Computed values

Calculations on Mo(CH3)(ads) → Mo(ads) + CH3(ads) on Mo(110) with r2SCAN+rVV10//rev-vdW-DF2 (remark: this method puts whole depositions too far uphill) yield a ΔEr (each adsorbed species calculated separately) of -0.52 eV.